Simulation summary

| compound | symmetry | case | functional | result |
|---|---|---|---|---|
| Ta2Si | I4/mcm | Co substituting for Ta, 1 in 16 | r2SCAN meta-GGA | density of states within about 0.4 eV of the Fermi level 0.557 states/eV per atom |
| Ti2As | #157 | point defect Nb_Ti (12-fold site), 1 in every 18 substituted | OFR2 | density of states within about 0.4 eV of the Fermi level 0.925 states/eV per atom |
| Mo3NbC2N2 | #187 | neutral point defect V_Mo (next to 6 C), 32-site supercell | DFT (PBEsol) | density of states within about 0.4 eV of the Fermi level 0.382 states/eV per atom |
| NbZr3Hf3N7 | #8 | point defect O_N (site 5 of 7), 1 in every 21 substituted | DFT-LDA | density of states within about 0.4 eV of the Fermi level 0.330 states/eV per atom |
| FeMnBaP2 | #119 | - | DFT (PBEsol) | density of states within about 0.4 eV of the Fermi level 0.861 states/eV per atom; spin polarisation near the Fermi level -31.76 %; largest spin moment on one atom 0.781 μB |
| antiperovskite SnCo3C | #221 | point defect Si_C, 1 in every 7 substituted | r2SCAN meta-GGA | density of states within about 0.4 eV of the Fermi level 0.573 states/eV per atom; spin polarisation near the Fermi level -30.35 %; net spin moment of the cell 16.81 μB; largest spin moment on one atom 1.085 μB |
| W3V3N4 | #99 | neutral point defect Va_V (site 2 of 3), 40-site supercell | HSE12 | density of states within about 0.4 eV of the Fermi level 0.285 states/eV per atom |
| PdPt4MgSb | #123 | neutral point defect V_Pt, 28-site supercell | r2SCAN meta-GGA | density of states within about 0.4 eV of the Fermi level 0.405 states/eV per atom |
| full-Heusler FeCo2Si | - | point defect Nb_Fe, 1 in every 8 substituted | r2SCAN meta-GGA | density of states within about 0.4 eV of the Fermi level 0.279 states/eV per atom; net spin moment of the cell 44.97 μB; largest spin moment on one atom 3.099 μB |
| Au2YBa | #123 | - | DFT (PBEsol) | density of states within about 0.4 eV of the Fermi level 0.726 states/eV per atom |
| Bi4Ti | #15 | point defect Sc_Ti, 1 in every 6 substituted | DFT (PBEsol) | density of states within about 0.4 eV of the Fermi level 0.708 states/eV per atom |
| Pd2LaMg10 | #2 | neutral point defect Mg_Pd, 26-site supercell | AM05 | density of states within about 0.4 eV of the Fermi level 0.508 states/eV per atom |
| Hf6GeAs2 | P31m | Nb substituting for Hf (12-fold site), 1 in 18 | HSE06 hybrid DFT | density of states within about 0.4 eV of the Fermi level 0.383 states/eV per atom |
| Pt3Cr | #139 | neutral point defect V_Cr, 32-site supercell | HISS | density of states within about 0.4 eV of the Fermi level 0.599 states/eV per atom; spin polarisation near the Fermi level -1.51 %; net spin moment of the cell 3.338 μB; largest spin moment on one atom 3.576 μB |
| FeMnZrP2 | #119 | point defect Ti_Zr, 1 in every 5 substituted | TM | density of states within about 0.4 eV of the Fermi level 0.627 states/eV per atom |
| Pd3IrGe2Si2 | #6 | - | DFT-LDA | density of states within about 0.4 eV of the Fermi level 0.268 states/eV per atom |